DFT results

r2SCAN+rVV10 gives HfCl4 adsorbed on a full inhibitor layer of 1,2,4-triazole (bound by triazole + OH* → C2H2N3* + H2O; 3.4 per nm²), less one molecule per cell, on amorphous SiO₂ with 4.1 OH per 100 Å² of surface (cell footprint 1.45 nm²) (remark: one patch of a glass that a learned potential made; the slab has a lower form) a minimum interatomic distance between Hf of the adsorbed molecule and N of the inhibitor layer of 2.40 Å, a Δz of the precursor's Hf from the undisturbed layer's top heavy atom, positive above it of 0.5 Å and a net Bader charge on the adsorbed molecule of -0.11 e.